A substitutional Ge impurity at the Si site (GeSi) in beta-KSiH₃ (1 in every 8 substituted) was studied in HSE06, where its energy of substitution equals 0.05 eV. Within LDA, a neutral missing Cs atom (VCs) in CsKCd₂P₂ (P3̄m1) (24-atom supercell, referenced to the pure elements) (remark: doubtful: it includes the strain energy of another functional's geometry) is found to have an E_form of 2.18 eV. TiIrCuAl (F4̄3m) was studied in PET-OMAD-S (machine-learned potential), where its GH equals 46.58 GPa, its Hill Young's modulus EH equals 128.6 GPa, its elastic stiffness constant C11 equals 198.2 GPa, its elastic stiffness constant C12 equals 169.0 GPa, its elastic stiffness constant C44 equals 95.98 GPa and its ν (Hill average) equals 0.380. The (10-10) surface of IrAl6Si2 (P-62m) (5.8 Å film) was studied in r2SCAN+SOC, where its E_vac − EF equals 4.12 eV. A (001) thin film of Rh₂B (~8 Å thick, outermost Rh replaced by Pd) was studied in PBEsol, where its D(E) averaged from about 0.2 eV below to about 0.2 eV above EF equals 0.702 states/eV per atom. Within HSE06, a (100) slab of Mg₄AgCu (I422) (16.2 Å thick layer) is found to have an E_vac − EF of 3.51 eV. Within SCAN+rVV10, the (100) surface of Ca2AsH (P4/nmm) (4.4 Å film) (remark: doubtful: it includes the strain energy of another functional's geometry) is found to have a surface energy of 0.63 J/m². Within HSE06, Pb₂CdSeTe₂ (C2/m) is found to have a computed energy band gap of 0.66 eV.